Computed values

## SrNiIrB2 (I-4m2)
DFT (r2SCAN) results
avg. Bader vol. (Sr): 18.1 Å³
avg. Bader vol. (Ni): 11.9 Å³
avg. Bader vol. (Ir): 19.7 Å³
avg. Bader vol. (B): 12.4 Å³

## SrMnF5 (C2/c)
r²SCAN+U results
avg. Bader vol. (Sr): 17.5 Å³
avg. Bader vol. (Mn): 7.5 Å³
avg. Bader vol. (F): 15.0 Å³

## RaSc2Si3O10 (P21/m)
DFT (r2SCAN) results
avg. Bader vol. (Ra): 27.0 Å³
avg. Bader vol. (Sc): 8.8 Å³
avg. Bader vol. (Si): 2.7 Å³
avg. Bader vol. (O): 14.9 Å³

## YZrAu2 (Amm2)
DFT (r2SCAN) results
avg. Bader vol. (Y): 14.9 Å³
avg. Bader vol. (Zr): 15.8 Å³
avg. Bader vol. (Au): 28.6 Å³

## YGeSe (I4/mmm)
DFT (r2SCAN) results
avg. Bader vol. (Y): 15.1 Å³
avg. Bader vol. (Ge): 24.3 Å³
avg. Bader vol. (Se): 28.6 Å³

## AgZn3Al2 (Pmc21)
DFT (r2SCAN) results
avg. Bader vol. (Ag): 19.0 Å³
avg. Bader vol. (Zn): 15.7 Å³
avg. Bader vol. (Al): 13.4 Å³

## PdPt2As (Cmcm)
DFT (r2SCAN) results
avg. Bader vol. (Pd): 15.9 Å³
avg. Bader vol. (Pt): 17.7 Å³
avg. Bader vol. (As): 12.9 Å³

## Mg(ClO4)2·2H2O (C2/m)
r²SCAN+rVV10 results
avg. Bader vol. (Mg): 4.6 Å³
avg. Bader vol. (H): 2.2 Å³
avg. Bader vol. (Cl): 5.2 Å³
avg. Bader vol. (O): 15.7 Å³

## Y3RhPd2 (P4/mmm)
DFT (r2SCAN) results
avg. Bader vol. (Y): 15.2 Å³
avg. Bader vol. (Rh): 26.5 Å³
avg. Bader vol. (Pd): 26.7 Å³

## CsNiS (C2/m)
r²SCAN+rVV10 results
avg. Bader vol. (Cs): 35.5 Å³
avg. Bader vol. (Ni): 14.9 Å³
avg. Bader vol. (S): 27.6 Å³

## Ba5Pt (Cm)
DFT (r2SCAN) results
avg. Bader vol. (Ba): 55.5 Å³
avg. Bader vol. (Pt): 47.4 Å³

## Ti2NiIr (Fm-3m)
DFT (r2SCAN) results
avg. Bader vol. (Ti): 9.4 Å³
avg. Bader vol. (Ni): 14.4 Å³
avg. Bader vol. (Ir): 23.5 Å³